DFT results

SnGeBi<sub>2</sub>Sb<sub>2</sub>Te<sub>8</sub> (C2/m); LAK (remark: doubtful: it includes the strain energy of another functional's geometry); energy of mixing from GeBiSbTe4 and SnBiSbTe4 in the C2/m structure 3.589 meV/atom